Simulation summary

AlTlSb2 in I-42d by HSE03 => computed bandgap 0.20 eV
ZnO in R3m, +3% uniaxial strain along [0001] by DFT-HSE06 => computed bandgap 2.37 eV; vs expt.: unstrained ZnO (hexagonal): band gap = 3.2 eV (300 K, direct)
monoclinic In2SSeTe in P21/m, on the lattice of Sb2SSeTe by r²SCAN+D3(BJ) => computed bandgap 0.56 eV
orthorhombic InN3Sc2 in Immm, -1.6% biaxial strain in the (010) plane by DFT-PBEsol => computed bandgap 1.08 eV
Mg3Ir2RhSn3 in P-62m by DFT-HSE06 => computed bandgap 0.00 eV
orthorhombic Br3Cs2IMg in Immm by HISS => computed bandgap 4.86 eV
CsZn2BO3Cl2 in R32, -1% biaxial strain in the (0001) plane by evGW@r²SCAN => computed bandgap 7.48 eV
orthorhombic BiNaO6Ti2 in Imm2, on the lattice of NaBiHf2O6 by DFT-HSE06 => computed bandgap 4.19 eV; vs expt.: unstrained Na0.5Bi0.5TiO3 (alloy, R3c): optical gap = 3.03 eV (ceramic, direct-gap Tauc plot, UV-visible Tauc plot)